Computed values

formula  case  method  remark  result
HfO2 with an interfacial layer of SiO2 on Si0.75Ge0.25(001) strained to match silicon  O atom (bonded to 2 Si at 1.61 to 1.64 Å with an angle of 158°; 2.2 Å from the defect's centre; at the Si0.75Ge0.25/SiO2 interface at the channel's lower face) at a Si dangling bond (backed by two Ge and one O) with added S (charge -1; 0.9 Å into the amorphous SiO2 from the Si0.75Ge0.25/SiO2 interface at the channel's lower face) in a stack  HSE06  one small model of the interface; the alloy is an ordered stand-in  oxygen partial atomic charge (IAO scheme, ground state) -0.91 e
Si0.5Ge0.5(100)-p(2×2) (clean, asymmetric-dimer model)  C atom (bonded to 3 H and N; one of 8 alike) of intact adsorbed Hf(NMe2)4, coverage 0.82 per nm²  r2SCAN ΔSCF on r2SCAN+rVV10 geometries  its lab check passed, but had no case like this; one random arrangement of the alloy; a bond of the surface opens  BE(C 1s) relative to E_vac of the surface prior to adsorption (single-line experimental calibration) 290.90 eV
Ti_6/m-HfO2(-111) (clean surface)  lowest flat-lying form  r2SCAN+rVV10  the program warned about an electronic state; the flat form isn't level  d_min(Ti-Ti) in the cluster 2.31 Å; shortest interatomic distance to O in the surface 1.94 Å; total Hirshfeld spin moment of the cluster 1.5 μB; adhesion energy relative to the free cluster frozen in its supported geometry (positive = bound) 12.60 eV
bilayer of GaSe-type GaInTe2 (Te-Ga-In-Te from the bottom) in AbbA BccB stacking  sites lettered from the bottom, anions in capitals  optB86b-vdW  not checked against measurements  valence band edge Ev relative to the vacuum above the top surface -5.248 eV; CBM energy referenced to the top-surface vacuum level -4.424 eV